Task: estimate the GGA-PBEsol result for Ta3VC4 in Pm-3m (uniaxial [001] strain of +0.8%).
Answer: N(E) within ~0.2 eV of EF 0.441 states/eV per atom, total energy per atom referenced to zero strain 1.041 meV per atom and uniaxial stress (tension positive) 4.688 GPa

Q: What does GGA-PBEsol give for Co6InSb in P4/mmm?
A: The N(E) within ~0.2 eV of EF is 1.524 states/eV per atom, the spin polarization near EF is -80.88 % and the maximum site-projected spin moment is 1.353 μB.

Q: What does WC give for CaCu4In in F-43m (under biaxial strain of +1% in the (110) plane)?
A: The N(E) within ~0.2 eV of EF is 0.458 states/eV per atom.

Task: estimate the r²SCAN result for MnP-type molybdenum monoarsenide (uniaxial [010] strain of -0.75%).
Answer: N(E) within ~0.2 eV of EF 0.542 states/eV per atom, total energy per atom referenced to zero strain 0.497 meV per atom and uniaxial stress (tension positive) -1.413 GPa

Q: What does LDA give for Ba2IrO4 in I4/mmm (+1.6% biaxial strain in the (100) plane, other dimensions held)?
A: The N(E) within ~0.2 eV of EF is 0.562 states/eV per atom.

Task: estimate the optB88-vdW result for fcc iridium in Fm-3m.
Answer: N(E) within ~0.2 eV of EF 0.983 states/eV per atom and average vF 7.517 10⁵ m/s

Q: What does LDA give for BaRuSbO6 in P312?
A: The N(E) within ~0.2 eV of EF is 0.404 states/eV per atom, the spin polarization near EF is 55.96 % and the maximum site-projected spin moment is 1.637 μB.

Task: estimate the TPSS result for PtAg in R-3m.
Answer: N(E) within ~0.2 eV of EF 0.695 states/eV per atom and average vF 5.249 10⁵ m/s

Task: estimate the r²SCAN result for Mg3GaSn4 in Pmmm (+0.5% biaxial strain in the (001) plane).
Answer: N(E) within ~0.2 eV of EF 0.401 states/eV per atom

Task: estimate the optPBE-vdW result for Pd2AlPb3 in Fmm2 (keeping the Pd2InPb3 lattice).
Answer: N(E) within ~0.2 eV of EF 0.456 states/eV per atom

Task: estimate the r²SCAN result for CoNi3GeSi3 in R3 (+1.5% biaxial strain in the (0001) plane).
Answer: N(E) within ~0.2 eV of EF 0.312 states/eV per atom, total energy per atom referenced to zero strain 4.600 meV per atom and average of the two in-plane principal stresses (tension taken as positive) 4.326 GPa

Q: What does r2SCAN+D3(BJ) give for Sn3Si6C in Imm2 (under biaxial strain of +1% in the (001) plane) (remark: doubtful: the k-mesh, or the interpolation on it, may be too coarse)?
A: The N(E) within ~0.2 eV of EF is 0.133 states/eV per atom.

Q: What does WC give for MoCl3 in Pm-3m (at 1.5 GPa)?
A: The N(E) within ~0.2 eV of EF is 1.175 states/eV per atom and the average vF is 3.953 10⁵ m/s.

Task: estimate the GGA-PBEsol result for Rh2GeAs in Pmc21.
Answer: N(E) within ~0.2 eV of EF 0.190 states/eV per atom

Q: What does SOGGA give for CoFe3Ni4 in P4/mmm?
A: The N(E) within ~0.2 eV of EF is 0.751 states/eV per atom, the spin polarization near EF is -45.10 % and the maximum site-projected spin moment is 2.523 μB.

Q: What does LDA give for CuBeSe2 in I-42d?
A: The N(E) within ~0.2 eV of EF is 0.673 states/eV per atom.

Q: What does r²SCAN give for Ta4Mo3Ir in Pmmm (under biaxial strain of +1.6% in the (001) plane)?
A: The N(E) within ~0.2 eV of EF is 0.551 states/eV per atom, the total energy per atom referenced to zero strain is 9.646 meV per atom and the average of the two in-plane principal stresses (tension taken as positive) is 5.565 GPa.

Task: estimate the GGA-PBEsol result for Mg6Ir2Ag in P-3m1.
Answer: N(E) within ~0.2 eV of EF 0.424 states/eV per atom

Q: What does GGA-PBEsol give for Ti2Tl3 in Fdd2?
A: The N(E) within ~0.2 eV of EF is 0.708 states/eV per atom.

Task: estimate the MS-PBEl result for Hf3Ir2PdGaAl2 in Amm2.
Answer: N(E) within ~0.2 eV of EF 0.425 states/eV per atom

Task: estimate the LDA result for WPtNi2Al4 in R3m (uniaxial [11-20] strain of +1.5%).
Answer: N(E) within ~0.2 eV of EF 0.561 states/eV per atom

Q: What does LDA give for YAgAl in P63/mmc (remark: doubtful: the average over energy may be far from the value at the Fermi level itself, and can even change the other way)?
A: The N(E) within ~0.2 eV of EF is 0.673 states/eV per atom.

Q: What does GGA-PBEsol give for CoNiP in P4/nmm (+3% (100) biaxial strain, out-of-plane dimension fixed) (remark: doubtful: the average over energy may be far from the value at the Fermi level itself, and can even change the other way)?
A: The N(E) within ~0.2 eV of EF is 0.247 states/eV per atom.

Task: estimate the r²SCAN result for Cd3In in Pm-3m.
Answer: N(E) within ~0.2 eV of EF 0.325 states/eV per atom and average vF 14.76 10⁵ m/s

Q: What does LDA give for AgCuBi in I4/mmm?
A: The N(E) within ~0.2 eV of EF is 0.423 states/eV per atom.

Q: What does r²SCAN give for TiCu2Ga5 in I4/mmm (under biaxial strain of +1% in the (001) plane)?
A: The N(E) within ~0.2 eV of EF is 0.280 states/eV per atom, the total energy per atom referenced to zero strain is 1.379 meV per atom and the average of the two in-plane principal stresses (tension taken as positive) is 1.330 GPa.

Q: What does r²SCAN give for Pb2SiC in R3m?
A: The N(E) within ~0.2 eV of EF is 0.282 states/eV per atom.

Q: What does HISS give for Sc3Co2Zn in P4/mmm?
A: The N(E) within ~0.2 eV of EF is 0.386 states/eV per atom, the spin polarization near EF is 47.78 % and the maximum site-projected spin moment is 1.621 μB.

Q: What does r2SCAN+SOC give for RhCo4 in I4/m?
A: The N(E) within ~0.2 eV of EF is 0.821 states/eV per atom, the maximum site-projected spin moment is 1.941 μB and the largest single-atom μ_orb (magnitude) is 0.072 μB.

Task: estimate the r²SCAN result for La2BiAs in P4/mmm (P = 2 GPa).
Answer: N(E) within ~0.2 eV of EF 0.064 states/eV per atom

Task: estimate the LDA result for Ti in Im-3m.
Answer: N(E) within ~0.2 eV of EF 2.285 states/eV per atom and average vF 2.995 10⁵ m/s

Task: estimate the r²SCAN result for Au2Ag4Sn3 in P-1.
Answer: N(E) within ~0.2 eV of EF 0.314 states/eV per atom